Task: estimate the r2SCAN result for ordered Sn0.5Si0.5O2 in No. 82 (-1.2% uniaxial strain along [001]).
Answer: mean transverse normal strain 0.469 %